DFT results

HSE06-D3(BJ)//r2SCAN+rVV10 run on clean silicon (001) 2×1 surface under an equibiaxial in-plane strain of +3.0%, neutral N atom on Si's site, 2.51 nm² cell (remark: r2SCAN+rVV10 missed its lab check; a bare dimer is flat rather than buckled in some state; a structure isn't fully relaxed; includes a rearrangement of the surface; its electronic state is in doubt; on this stretched face a flat dimer may be lower) finished: ΔE(9→top), negative when favorable = -2.31 eV, E_seg(9→4), inter-row site, negative = favourable = 0.19 eV, segregation energy from the ninth to the fourth atomic layer (under a dimer row), negative if favourable = -1.61 eV